We ran vdW-DF-cx on Co7Ir in Fmmm, orthorhombic and found that its DOS within ~0.2 eV of EF is 1.504 states/eV per atom, its electron spin polarization in an energy window around EF is -30.40 % and its maximum atom-resolved spin moment is 1.575 μB. When TiCuAg2 in P4/mmm, tetragonal (at 16 GPa) is calculated with GGA-PBEsol, the V/N is 14.2 A^3/atom. When Mo3NbSSe7 in P3m1, trigonal is calculated with rev-vdW-DF2 (remark: doubtful: it includes the strain energy of another functional's geometry), the formation energy from the elements is -0.74 eV per atom. We ran r2SCAN+rVV10 on SnGa2Cd3O8 in Cm, monoclinic (+2.4% biaxial strain in the (001) plane, other dimensions held) (remark: doubtful) and found that its hole conductivity effective mass (directional harmonic mean) is 2.058 m_0. We ran GGA-PBEsol on Cd3ZnBe2O6 in P1, triclinic and found that its formation energy from the elements is -1.57 eV per atom. We ran GGA-PBE on Al2YScO6 in P-3m1, trigonal and found that its V/N is 11.3 A^3/atom. When NbTaN2 in P3m1, trigonal is calculated with PET-OMat-S (machine-learned potential), the lowest ω_opt(Γ) (< 0 if imaginary) is 85.29 1/cm. When Mg2Pt in Fm-3m, cubic is calculated with SCAN, the DOS within ~0.2 eV of EF is 0.277 states/eV per atom.